We ran PET-MAD-S 1.6 (machine-learned potential) on trigonal ordered In0.5Ga0.5P [P3m1] and found that its average volume per atom is 23.0 Å³ per atom. When trigonal AgCu6In5 [P3m1] (at 2 GPa) is calculated with DFT (r2SCAN), the average volume per atom is 17.3 Å³ per atom.